{"formula": "amorphous SiO2 with 4.1 OH per nm², carrying the product of O-H* + MoCp2H2 → O-MoH(C5H5)2* + H2", "case": "reaction MoH(C5H5)2* + H2 → MoH2(C5H5)2* + H* (with that H on an atom that held the fragment), 1.45 nm² supercell, gas pressure 10 Pa", "xc": "transition-state theory on rev-vdW-DF2//r2SCAN+rVV10", "remark": "not checked against measurements; an approximate top, which may be no true saddle; one patch of a glass that a learned potential made; the precursor's own reaction is doubtful; the slab has a lower form", "Arrhenius activation energy Ea with the adsorbed state as initial state, T = 250 °C [eV]": 1.21, "log10 of the first-order rate constant for reaction of the adsorbed species, in s⁻¹, at 250 °C": 0.0, "log10 of the site-normalized forward reaction rate in s⁻¹ at 250 °C, treating the reaction as irreversible": -7.5}